Calculations on the reaction Si3H8(g) → SiH(SiH3)2* + H* (dissociative adsorption) at two bonded surface atoms (bare Ge and bare Ge) on Ge(110) surface with its remaining dangling bonds terminated by H (1.36 nm² cell) with transition-state theory on HSE06-D3(BJ)//r2SCAN+rVV10 with a ωB97M-V cluster correction (remark: r2SCAN+rVV10 missed its lab check on barriers) yield a log10 of the gas-surface reaction rate in s⁻¹ per free site at a reactant gas pressure of 1 Torr and 300 °C of -1.9, a log10 of the gas-surface reaction rate in s⁻¹ per free site at a reactant gas pressure of 1 Torr and 400 °C of -1.5, a log10 of the gas-surface reaction rate in s⁻¹ per free site at a reactant gas pressure of 1 Torr and 500 °C of -1.3, a lg(k/s⁻¹), adsorbed state → TS, at 300 °C of 4.5, a lg(k/s⁻¹), adsorbed state → TS, at 400 °C of 5.6 and a lg(k/s⁻¹), adsorbed state → TS, at 500 °C of 6.4. With transition-state theory on HSE06-D3(BJ)//r2SCAN+rVV10, we obtain for the reaction Si2H6(g) → Si2H5* + H* (dissociative adsorption; Si2H5 goes to the Ge atom and H to the Si atom) at the two atoms of one dimer (bare Si and bare Ge) on otherwise H-terminated Si(001)-(2×1) (2.36 nm² cell) (remark: r2SCAN+rVV10 missed its lab check on barriers) a log10 of the gas-surface reaction rate in s⁻¹ per free site at a reactant gas pressure of 1 Torr and 400 °C of 4.1, a log10 of the gas-surface reaction rate in s⁻¹ per free site at a reactant gas pressure of 1 Torr and 600 °C of 3.6, a log10 of the gas-surface reaction rate in s⁻¹ per free site at a reactant gas pressure of 1 Torr and 800 °C of 3.3, a log10 of the gas-surface reaction rate in s⁻¹ per free site at a reactant gas pressure of 1 Torr and 1000 °C of 3.2, a lg(k/s⁻¹), adsorbed state → TS, at 400 °C of 10.4 and a lg(k/s⁻¹), adsorbed state → TS, at 600 °C of 10.8. Calculations on the etch step (*Ge)2SiCl2 + Cl2(g) → (*Ge)SiCl3 + *GeCl (Cl2 breaking the Si-Ge back bond; once the site has reacted with 1 Cl2; Ge in place of three of the site's Si neighbours) on Si(100)-(2×1), with one Cl on each dimer atom (1.18 nm² cell) with transition-state theory on ωB97M-V//r2SCAN+rVV10 (remark: r2SCAN+rVV10 missed its lab check on barriers; a lower path may exist; includes the strain of a crowded layer) yield a log10 of the rate of passing over the activation barrier in s⁻¹ per available site, gas reactant at 1 Torr, 25 °C of -6.8, a log10 of the rate of passing over the activation barrier in s⁻¹ per available site, gas reactant at 1 Torr, 250 °C of -2.9, a log10 of the rate of passing over the activation barrier in s⁻¹ per available site, gas reactant at 1 Torr, 600 °C of -0.7, a log10 of the rate coefficient in s⁻¹ for crossing the activation barrier from the adsorbed state, 25 °C of -0.4 and a log10 of the rate coefficient in s⁻¹ for crossing the activation barrier from the adsorbed state, 250 °C of 4.8. With transition-state theory on rev-vdW-DF2//r2SCAN+rVV10, we obtain for the etch step (*NH)2(*O)SiF + HF(g) → (*NH)(*O)SiF2···*NH2 (HF adding across the Si-N back bond; NH in place of two of the site's O neighbours) on hydroxylated α-cristobalite SiO2(101) with 4.9 single silanols per nm² (1.63 nm² cell) (remark: r2SCAN+rVV10 missed its lab check on barriers; a lower path may exist) a log10 of the rate of passing over the activation barrier in s⁻¹ per available site, gas reactant at 1 Torr, 25 °C of -3.0, a log10 of the rate of passing over the activation barrier in s⁻¹ per available site, gas reactant at 1 Torr, 250 °C of -0.8, a log10 of the rate of passing over the activation barrier in s⁻¹ per available site, gas reactant at 1 Torr, 600 °C of 0.4, a log10 of the rate coefficient in s⁻¹ for crossing the activation barrier from the adsorbed state, 25 °C of -1.2, a log10 of the rate coefficient in s⁻¹ for crossing the activation barrier from the adsorbed state, 250 °C of 4.8 and a log10 of the rate coefficient in s⁻¹ for crossing the activation barrier from the adsorbed state, 600 °C of 8.0. With transition-state theory on HSE06-D3(BJ)//r2SCAN+rVV10 with a CCSD(T) cluster correction, we obtain for the etch step (*N)2(*NH)Si(OH) + H2O(g) → (*N)2Si(OH)2···*NH2 (H2O adding across the Si-N back bond (to *NH)) on β-Si3N4(0001) with 6.0 NH2 and 6.0 NH per nm² (1.50 nm² cell) (remark: r2SCAN+rVV10 missed its lab check on barriers) a log₁₀[r(1 Torr, 25 °C)/s⁻¹] for reaction from the gas phase (r per free site) of -27.1, a log₁₀[r(1 Torr, 250 °C)/s⁻¹] for reaction from the gas phase (r per free site) of -14.7, a log₁₀[r(1 Torr, 600 °C)/s⁻¹] for reaction from the gas phase (r per free site) of -8.0, a log₁₀[k(25 °C)/s⁻¹] for reaction from the adsorbed complex of -24.9, a log₁₀[k(250 °C)/s⁻¹] for reaction from the adsorbed complex of -9.2 and a log₁₀[k(600 °C)/s⁻¹] for reaction from the adsorbed complex of -0.9. Calculations on the reaction SiH2Cl2(g) → SiHCl2* + H* (dissociative adsorption; SiHCl2 goes to the C atom and H to the Si atom) at an atom of a step's edge and the lower terrace's nearest (bare C and bare Si) on otherwise hydrogen-terminated 4H-SiC(0001) surface with steps one bilayer high (2.62 nm² cell) with transition-state theory on r2SCAN+rVV10 (remark: this method missed its lab check on barriers; a barrierless path may exist; a lower path may exist) yield a log10 of the gas-surface reaction rate in s⁻¹ per free site at a reactant gas pressure of 1 Torr and 1100 °C of 2.2, a log10 of the gas-surface reaction rate in s⁻¹ per free site at a reactant gas pressure of 1 Torr and 1350 °C of 2.2, a log10 of the gas-surface reaction rate in s⁻¹ per free site at a reactant gas pressure of 1 Torr and 1600 °C of 2.2 and a lg(k/s⁻¹), adsorbed state → TS, at 1100 °C of 11.9.